First-principles data

crystal; system; functional; shortest interfacial C-Cu bond, adsorbate C to substrate Cu [Å]
hexafluorobutadiene adsorbed on bare Cu(111); associative (non-dissociative) adsorption at 1.14 nm⁻²; rev-vdW-DF2; 2.05